PdNiCu₂(112̄0) slab (R3̄m, no. 166), 7.8 Å thick layer by r2SCAN meta-GGA → D(E) averaged from about 0.2 eV below to about 0.2 eV above EF 0.789 states/eV per atom, DOS spin polarization near EF -48.82 %, maximum local spin moment 0.668 Bohr magnetons
IrPtSn₄(101) slab (P4/mmm, no. 123), 14.8 Å thick layer by DFT (PBEsol) → D(E) averaged from about 0.2 eV below to about 0.2 eV above EF 0.301 states/eV per atom
MgMnRhPt(110) slab (F4̄3m, no. 216), 8.6 Å thick layer by TASK → D(E) averaged from about 0.2 eV below to about 0.2 eV above EF 0.425 states/eV per atom, DOS spin polarization near EF 5.62 %, maximum local spin moment 4.303 Bohr magnetons
TiBi (P4/nmm) by WC → D(E) averaged from about 0.2 eV below to about 0.2 eV above EF 0.805 states/eV per atom, mean Fermi velocity ⟨vF⟩ 4.015 10⁵ m/s
Pd₅Ag₃ (Fmmm, no. 69) by r²SCAN+SOC → D(E) averaged from about 0.2 eV below to about 0.2 eV above EF 0.674 states/eV per atom
Ti2Nb2C3 (C2/m) by r²SCAN+SOC → D(E) averaged from about 0.2 eV below to about 0.2 eV above EF 0.354 states/eV per atom
V₂Rh₃(110) slab (Immm, no. 71), 8.6 Å thick layer by HSE06 hybrid DFT → D(E) averaged from about 0.2 eV below to about 0.2 eV above EF 0.789 states/eV per atom
RuIrCo₄(010) slab (Amm2, no. 38), 5.2 Å thick layer by DFT (PBEsol) → D(E) averaged from about 0.2 eV below to about 0.2 eV above EF 1.416 states/eV per atom, DOS spin polarization near EF -26.11 %, maximum local spin moment 1.868 Bohr magnetons
HfPtPd2 (I4/mmm) by rev-vdW-DF2 → D(E) averaged from about 0.2 eV below to about 0.2 eV above EF 0.419 states/eV per atom, mean Fermi velocity ⟨vF⟩ 4.397 10⁵ m/s
LaZn₅Ga₂ (Immm, no. 71) by HSE12s → D(E) averaged from about 0.2 eV below to about 0.2 eV above EF 0.247 states/eV per atom
MnNiCu₂ (I4/mmm, no. 139) by HSE06 hybrid DFT → D(E) averaged from about 0.2 eV below to about 0.2 eV above EF 0.188 states/eV per atom, DOS spin polarization near EF 6.30 %, maximum local spin moment 4.029 Bohr magnetons
HfAuAl(112̄0) slab (P6̄m2, no. 187), 6.6 Å thick layer by MS1 → D(E) averaged from about 0.2 eV below to about 0.2 eV above EF 0.745 states/eV per atom
L12 PtNi₃(111) slab (Pm3̄m, no. 221), 8.3 Å thick layer by DFT (PBEsol) → D(E) averaged from about 0.2 eV below to about 0.2 eV above EF 1.706 states/eV per atom, DOS spin polarization near EF -69.29 %, maximum local spin moment 0.718 Bohr magnetons, E_MCA (positive: easy axis, negative: easy plane) 0.048 meV atom⁻¹, MCA energy per film area (positive: easy axis, negative: easy plane) 0.545 mJ/m², atomic orbital magnetic moment (most magnetic element) 0.032 Bohr magnetons
ScCl (R3̄m, no. 166) by HSE06+D3(BJ) → D(E) averaged from about 0.2 eV below to about 0.2 eV above EF 1.047 states/eV per atom, mean Fermi velocity ⟨vF⟩ 1.773 10⁵ m/s
PrCu9Cd2 (P4/mbm), (100) surface, 8.3 Å film by DFT (PBEsol) → D(E) averaged from about 0.2 eV below to about 0.2 eV above EF 0.950 states/eV per atom, DOS spin polarization near EF 63.01 %, maximum local spin moment 2.082 Bohr magnetons
Mg₄IrCu₂, (0001)-oriented film, thickness t ≈ 14 Å (ordered-cell indices) by r2SCAN meta-GGA → D(E) averaged from about 0.2 eV below to about 0.2 eV above EF 0.539 states/eV per atom
FeCr₂Se₄(010) slab (C2/m, no. 12), 3.6 Å thick layer by r2SCAN meta-GGA → D(E) averaged from about 0.2 eV below to about 0.2 eV above EF 0.333 states/eV per atom, DOS spin polarization near EF 78.39 %, maximum local spin moment 3.369 Bohr magnetons
Ta₃AsP₂(112̄0) slab (P6̄m2, no. 187), 9.9 Å thick layer by HISS → D(E) averaged from about 0.2 eV below to about 0.2 eV above EF 0.169 states/eV per atom
TiNbMo2 (Fm-3m), (110) surface, 8.9 Å film by DFT (PBEsol) → D(E) averaged from about 0.2 eV below to about 0.2 eV above EF 1.031 states/eV per atom
Ni₈Cu(110) slab (I4/mmm, no. 139), 20.8 Å thick layer by DFT (PBEsol) → D(E) averaged from about 0.2 eV below to about 0.2 eV above EF 1.707 states/eV per atom, DOS spin polarization near EF -77.70 %, maximum local spin moment 0.726 Bohr magnetons
Co₂AgAl₄(112̄0) slab (R3m, no. 160), 5.6 Å thick layer by WC → D(E) averaged from about 0.2 eV below to about 0.2 eV above EF 0.803 states/eV per atom, DOS spin polarization near EF -39.18 %, maximum local spin moment 1.497 Bohr magnetons
CaRuGa₂(112̄0) slab (R3̄m, no. 166), 10.5 Å thick layer by r2SCAN meta-GGA → D(E) averaged from about 0.2 eV below to about 0.2 eV above EF 0.481 states/eV per atom
MgPdAu₆(110) slab (Fmmm, no. 69), 11.7 Å thick layer by WC → D(E) averaged from about 0.2 eV below to about 0.2 eV above EF 0.348 states/eV per atom
MoPd₃(101̄0) slab (R3̄m, no. 166), 7.9 Å thick layer by r²SCAN+rVV10+SOC → D(E) averaged from about 0.2 eV below to about 0.2 eV above EF 0.992 states/eV per atom